First-principles data

Substitutional Cd on the Al site (Cd_Al) in AlAg4Mg3 (R-3m) (sublattice concentration 1/4) was studied in r2SCAN-L, where its D(E) averaged from about 0.4 eV below to about 0.4 eV above E_F equals 0.270 states/eV per atom.

Within r2SCAN+rVV10, Ni substituting for Fe (site 4 of 5) in Fe5Co3B4 (Cm) (1 in 15) is found to have a D(E) averaged from about 0.4 eV below to about 0.4 eV above E_F of 0.499 states/eV per atom, a spin polarisation near the Fermi level of -50.71 %, a total magnetization of the cell of 45.27 μB and a maximum local spin moment of 2.656 μB.

Within HSE06, a neutral missing Si atom (v_Si) in Ge3Si2C (I-4m2) (cell size N_atoms = 54) is found to have a D(E) averaged from about 0.4 eV below to about 0.4 eV above E_F of 0.067 states/eV per atom.

Within revTPSS, GeSb2Te4 (R-3m) is found to have a D(E) averaged from about 0.4 eV below to about 0.4 eV above E_F of 0.473 states/eV per atom.

Within LDA, a neutral missing Pd atom (v_Pd) in Cu2PdSe4 (Imma) (cell size N_atoms = 28) is found to have a D(E) averaged from about 0.4 eV below to about 0.4 eV above E_F of 0.557 states/eV per atom.

Substitutional La on the Y site (La_Y) (next to 3 P and 3 Te) in Y8P3Te4Se (R-3m) (sublattice concentration 1/16) was studied in r2SCAN, where its D(E) averaged from about 0.4 eV below to about 0.4 eV above E_F equals 0.365 states/eV per atom.

Within HSE06, a neutral Mo-on-Si antisite (next to 4 Mo, 2 Si and 4 Ta) in Ta2WMo2Si3 (C2/c) (32-atom cell) is found to have a D(E) averaged from about 0.4 eV below to about 0.4 eV above E_F of 0.438 states/eV per atom.

Neutral Zn on the La site (Zn_La) in AlZn3Pt4La2 (P-4m2) (cell size N_atoms = 30) was studied in PBEsol, where its D(E) averaged from about 0.4 eV below to about 0.4 eV above E_F equals 0.494 states/eV per atom.